Computed values

Formula	Space group	System	Functional	E$_{vac}$ − E$_F$ [eV]
(110)-oriented orthorhombic Ni$_3$AsS surface	Pmc2$_1$	film thickness 9.5 Å	optB88-vdW	4.85